Computed values

BLYP gives a (110) slab of YScN2 (P4/mmm) (film thickness 11.8 Å) an electron affinity of 2.8 eV.
DFT (PBEsol) gives NiCoIrSi6 (Imm2) a mean distance from Ir to its 8 nearest neighbours of 2.445 Å.
DFT (PBEsol) gives a (100) slab of Zr2N (P42/mnm) (film thickness 5.4 Å) a calculated band gap of 0.0 eV.
DFT-LDA predicts that a (10-10) slab of 4H-ZnSe (P63mc) (film thickness 3.4 Å) (remark: doubtful: it includes the strain energy of another functional's geometry) has a surface energy of 0.5 J/m². In experiments on ZnSe (F-43m), the surface energy is 0.6 J/m² ((110) face, fracture energy, fracture experiments).
PET-OMAD-S (machine-learned potential) gives a (11-20) slab of CSi3 (P3m1) (film thickness 5.1 Å) a surface energy of 1.0 J/m².
r2SCAN+D3(BJ)-ATM gives tin incorporated on the phosphorus sublattice (Sn_P) in SrCuP (P63/mmc) (1 in every 8 substituted) a density of states within about 0.4 eV of the Fermi level of 0.143 states/eV per atom.
MACE-MPA-0 (machine-learned potential) gives the (110) surface of TiRuO4 (I41md) (9.3 Å film) a surface energy of 0.9 J/m².
r2SCAN+rVV10 predicts that a 2D sheet of Bi3SbSeTe5 (Cm) (layer count 1) has a cleavage energy of 0.3 J/m².
DFT-LDA gives a 2D sheet of ordered W0.5Mo0.5O2 (Cm) (layer count 1) an ionization potential of 6.9 eV.
DFT (PBE) gives a neutral sulfur self-interstitial (S_i) in Pb7S6Se (C2/m) (28 atoms per supercell) a largest shift of a host atom of 0.992 Å.
r2SCAN+D4 gives a neutral vacant tellurium site (Va_Te) (next to 1 Hg and 3 Zn) in HgZn2SeTe2 (Cm) (biaxially strained by +4.5% in the (10-10) plane (ordered-cell indices), supercell of 24 atoms) a calculated widest gap near the Fermi level of 0.831 eV and a calculated gap between filled and empty levels of 0.831 eV.
DFT (PBE) predicts that the (11-20) surface of Ta2C (R-3m) (4.6 Å film) has a density of states within about 0.2 eV of the Fermi level of 0.765 states/eV per atom.
DFT (PBEsol) gives a neutral Ga vacancy in GaAlN2 (P4/mmm) (under +0.8% of biaxial strain in the (001) plane, 32-atom cell) (remark: doubtful: the moment doesn't fit the electron count, so bands are partly filled on this k-mesh) a net spin moment of the cell of 1.265 μB and a largest spin moment on one atom of 0.090 μB.
r2SCAN+rVV10 gives Ta2ReMoS8 (Cm) (remark: doubtful: it includes the strain energy of another functional's geometry) a formation energy of -1.1 eV per atom.
PW91 gives LiFe6Si3Ge (R3m) (remark: doubtful: it includes the strain energy of another functional's geometry) an energy of mixing from LiFe6Ge4 and LiFe6Si4 in the R-3m structure of 1.361 meV/atom.
DFT (PBE) predicts that the (100) surface of PdNiGe2 (Pmn21) (5.3 Å film) has a density of states within about 0.4 eV of the Fermi level of 0.494 states/eV per atom.
MACE-MPA-0 (machine-learned potential) predicts that a (0001) slab of α-Al2O3 (film thickness 8.7 Å) has a surface energy of 1.6 J/m². In the lab, Al2O3 (R-3c) shows a mean surface energy of 1 J/m² (from equilibrium with liquid nickel, sessile drop).
Stillinger-Weber (force field) predicts that Cd2HgZn2SeS4 (Cm) has a volume of 23 Å³ per atom.
DFT (PBEsol) predicts that tellurium incorporated on the antimony sublattice (Te_Sb) (site 4 of 6) in InGaAlSb3 (Pmm2) (1 in every 12 substituted) has a substitution energy of 0.3 eV.
DFT (PBE) predicts that a (11-20) slab of PtAg (P-6m2) (film thickness 5.6 Å) has a density of states within about 0.2 eV of the Fermi level of 0.571 states/eV per atom.
HSE06 hybrid DFT gives the (010) surface of SiGe3 (Imm2) (13.1 Å film, hydrogen-capped) a calculated band gap of 1.1 eV.
DFT-LDA gives Mg2Cd2ZnHgTe6 (C2) a volume of 32 Å³ per atom.
PBE+D3(BJ) gives a 2D sheet of In3GaSe3S (Pm) (layer count 2) a mean electron effective mass of 0.16 electron masses.
PBE+D3(BJ) gives the (11-20) surface of LaLuO3 (P3m1) (7.5 Å film) an ionization potential of 4.2 eV.
MACE-MPA-0 (machine-learned potential) gives Al6As5Sb (P3m1) an elastic constant C44 of 28.50 GPa.
PET-OMat-S (machine-learned potential) gives a 2D sheet of GeBi2SeTe3 (R3m) (layer count 1) (remark: doubtful: it includes the strain energy of another functional's geometry) a formation energy of 0.0 eV per atom.
PET-OMat-S (machine-learned potential) gives In6As5Sb (P3m1) a formation energy of -0.2 eV per atom.
DFT (PBE) predicts that Zn3SSe2 (P63mc) has a lattice constant a of 3.982 Å and a lattice constant c of 19.62 Å.
r2SCAN meta-GGA gives CdPd5Au3In3Sn3 (P3) (dopant pair: middle) (remark: doubtful: the cell, or its vacuum, may be too small for this result) an interaction energy of the pair (negative for attraction) of -0.082 eV.
PET-OMAD-S (machine-learned potential) predicts that In2GaAlAs3P (Cm) has a volume of 25 Å³ per atom.
DFT (PBE) predicts that a (100) slab of Mg2CaSn2S5 (I4/mmm) (film thickness 4.0 Å) has a calculated smallest direct gap of 2.224 eV.
SevenNet-l3i5 (machine-learned potential) gives Sr3CdFe2O6 (C2/m) a volume of 15 Å³ per atom.